* CaScSiH (space group P-6m2, no. 187): PBEsol bulk modulus 59 GPa
* Sn3Si5 (space group P-43m): PET-OMAD-S (machine-learned potential) bulk modulus 64 GPa
* ZrNi2Ga (space group Fm-3m, no. 225), at the lattice parameters of TiNi2Ga: LDA bulk modulus 297 GPa
* AuAg2In (space group P3m1, no. 156): PBEsol bulk modulus 107 GPa